Calculated properties

LDA run on β-indium(II) selenide (space group P6₃/mmc, #194), As replacing Se, 1 in 16 (remark: doubtful) finished: net spin moment of the cell = 0.000 μB, largest spin moment on one atom = 0.000 μB
LDA run on defect chalcopyrite CdAl₂Te₄ (space group I-4, #82), Sb replacing Cd, 1 in 5 finished: net spin moment of the cell = 0.976 μB, largest spin moment on one atom = 0.173 μB
PBEsol+U run on BaSrTi2O6 (space group P4mm), neutral Ti vacancy (site 1 of 2), 30-atom cell finished: net spin moment of the cell = 3.993 μB, largest spin moment on one atom = 0.633 μB
r²SCAN+D4 run on zinc-blende InAs (space group F-43m), neutral As vacancy, 32-atom cell (remark: doubtful) finished: net spin moment of the cell = 0.991 μB
HSE06 run on In2GaAlO6 (space group P-6m2), Pb substituting for In, 1 in 8 (remark: doubtful) finished: net spin moment of the cell = 0.500 μB, largest spin moment on one atom = 0.167 μB
PBE+D3 run on rhombohedral GaAlN₂ (space group R-3m, #166), C replacing N, 12.5% C (remark: doubtful) finished: net spin moment of the cell = 0.175 μB, largest spin moment on one atom = 0.027 μB
GGA-PBE run on LaYAl2O6 (space group R32), neutral Al vacancy, 40-atom cell finished: net spin moment of the cell = 3 μB, largest spin moment on one atom = 0.398 μB
r²SCAN run on scandium orthoaluminate perovskite, Hf replacing Sc, 25% Hf (remark: doubtful) finished: net spin moment of the cell = 0.999 μB
LDA run on trigonal WMoSSe₃ (space group P3m1, #156), neutral vacancy on the W sublattice, 24-atom cell (remark: doubtful) finished: net spin moment of the cell = 0.310 μB, largest spin moment on one atom = 0.051 μB
PBEsol+D3 run on corundum-type diindium trioxide (space group R-3c, #167), neutral vacancy on the In sublattice, 30-atom cell finished: net spin moment of the cell = 3 μB, largest spin moment on one atom = 0.559 μB
r²SCAN run on rhombohedral Zn₂SSe (space group R3m, #160), In replacing Zn (next to 3 S and 1 Se), 1 in 14 (remark: doubtful) finished: net spin moment of the cell = 0.926 μB
GGA-PBE run on orthorhombic YAlO₃ (yttrium monoaluminate) (space group Imma, #74), neutral vacancy on the Y sublattice, 40-atom cell finished: net spin moment of the cell = 2.983 μB, largest spin moment on one atom = 0.441 μB
GGA-PBE run on W3MoSe8 (space group Pmm2), neutral W vacancy (site 2 of 3), 24-atom cell (remark: doubtful: the moment doesn't fit the electron count, so bands are partly filled on this k-mesh) finished: net spin moment of the cell = 0.750 μB, largest spin moment on one atom = 0.099 μB
GGA-PBEsol run on orthorhombic K₂SnO₃ (potassium metastannate) (space group Pnma, #62), neutral vacancy on the Sn sublattice, 24-atom cell finished: net spin moment of the cell = 2.001 μB, largest spin moment on one atom = 0.380 μB
GGA-PBE run on rock-salt SrSe (space group Fm-3m), As substituting for Se, 1 in 16 finished: net spin moment of the cell = 0.998 μB, largest spin moment on one atom = 0.277 μB
GGA-PBE run on MgMnS2 (space group Pm), neutral Cu interstitial, 32-atom cell (remark: doubtful) finished: net spin moment of the cell = 0.139 μB, largest spin moment on one atom = 4.132 μB
LDA run on monoclinic CuCrOS (space group Pm, #6), neutral vacancy on the O sublattice (site 1 of 2), 32-atom cell finished: net spin moment of the cell = 0.000 μB, largest spin moment on one atom = 2.588 μB
r²SCAN run on cubic BaMnO₃ (barium manganese trioxide) (space group Pm-3m, #221), neutral vacancy on the Mn sublattice, 40-atom cell finished: net spin moment of the cell = 1 μB, largest spin moment on one atom = 2.392 μB
rev-vdW-DF2 run on HfZrSe4 (space group P-3m1), Br substituting for Se (next to 3 Zr), under +1.5% of biaxial strain in the (0001) plane, 6.25% Br (remark: doubtful) finished: net spin moment of the cell = 0.334 μB, largest spin moment on one atom = 0.056 μB
PBE+D3(BJ) run on trigonal W₄SSe₇ (space group P3m1, #156), neutral vacancy on the W sublattice (site 3 of 4), 36-atom cell (remark: doubtful) finished: net spin moment of the cell = 0.237 μB, largest spin moment on one atom = 0.046 μB
r²SCAN+D4 run on monoclinic Al₃B₅N₈ (space group Cm, #8), neutral vacancy on the B sublattice (site 4 of 5), 32-atom cell finished: net spin moment of the cell = 3 μB, largest spin moment on one atom = 0.524 μB
PBE+D3(BJ) run on orthorhombic SbSeI (antimony selenide iodide) (space group Pnma, #62), S replacing I, 1 in 8 finished: net spin moment of the cell = 0.988 μB, largest spin moment on one atom = 0.149 μB
GGA-PBE run on rhombohedral NaLiN₂O₆ (space group R-3, #148), Cd replacing Li, 1 in 4 finished: net spin moment of the cell = 0.987 μB, largest spin moment on one atom = 0.086 μB
GGA-PBEsol run on In3P2As (space group Pmm2), neutral In vacancy (site 1 of 4), 24-atom cell (remark: doubtful) finished: net spin moment of the cell = 0.215 μB, largest spin moment on one atom = 0.042 μB
r²SCAN run on trigonal ThHf₂O₆ (space group P-31m, #162), N replacing O, 5.56% N finished: net spin moment of the cell = 1 μB, largest spin moment on one atom = 0.658 μB
GGA-PBE run on trigonal Cs₄IrPtF₁₂ (space group P-3m1, #164), neutral vacancy on the Cs sublattice (site 2 of 2), 36-atom cell finished: net spin moment of the cell = 3 μB, largest spin moment on one atom = 0.701 μB
GGA-PBE run on vacancy-ordered double perovskite Rb2TiCl6 (space group Fm-3m), Sb substituting for Ti, 1 in 4 finished: net spin moment of the cell = 0.999 μB, largest spin moment on one atom = 0.203 μB
GGA-PBEsol run on orthorhombic BaTiO₃ (barium metatitanate) (space group Pmm2, #25), C replacing O (site 1 of 3), under +1.5% of biaxial strain in the (100) plane, 16.7% C (remark: doubtful: the moment doesn't fit the electron count, so bands are partly filled on this k-mesh) finished: net spin moment of the cell = 1.701 μB, largest spin moment on one atom = 0.615 μB
LDA run on CsRbPdCl6 (space group F-43m), neutral Rb vacancy, 36-atom cell (remark: doubtful) finished: net spin moment of the cell = 0.985 μB
GGA-PBEsol run on zinc-blende CdTe (space group F-43m), Bi substituting for Te, 1 in 16 (remark: doubtful) finished: net spin moment of the cell = 0.164 μB, largest spin moment on one atom = 0.026 μB
r²SCAN run on cubic barium dichloride, Y replacing Ba, 1 in 8 finished: net spin moment of the cell = 0.997 μB, largest spin moment on one atom = 0.661 μB
GGA-PBE run on orthorhombic Cu₂ZnO₄ (space group Fddd, #70), neutral Cu antisite on the Zn site, 28-atom cell finished: net spin moment of the cell = 1 μB, largest spin moment on one atom = 0.408 μB